Computed values

Within HSE, the (100) surface of Ir3 Pt1 (space group I4/mmm) (film thickness 5.8 Å) is found to have a DOS near E$_F$ (about ±0.2 eV) of 0.962 states/eV per atom.

The (11-20) surface of FeCoNi2 (space group P-3m1) (3.7 Å film) was studied in r²SCAN+rVV10, where its DOS near E$_F$ (about ±0.2 eV) equals 0.905 states/eV per atom, its degree of spin polarisation around E$_F$ equals -67.16 % and its max. atomic spin moment m$_s$ equals 3.177 Bohr magnetons.